1. AuRuBa6 (space group R-3): r2SCAN meta-GGA volume magnetization μ_0M 0.031 T, spin polarization at the Fermi level -4 %
2. Cs2RbScF6 (space group Fm-3m): r2SCAN meta-GGA V/N 20.6 Å^3/atom
3. VGaS2 (space group P-6m2): r2SCAN meta-GGA V/N 17.3 Å^3/atom
4. NiSbTe (space group Pmn2_1): r2SCAN meta-GGA E_form -0.21 eV per atom
5. TlCdPr (space group P6_3/mmc): r2SCAN meta-GGA DOS at E_F 0.50 per eV per atom
6. Mn3CrP6O24 (space group R3): r2SCAN+U elastic stiffness C15 6.0 GPa
7. Ga2Zn8Au (space group C2/m): r2SCAN meta-GGA crystal density 8.06 g/cm³
8. In2AuMg (space group Cmcm): r2SCAN meta-GGA nearest-neighbour bond length d(Au–In) 2.83 Å, nearest-neighbour bond length d(Mg–Au) 2.85 Å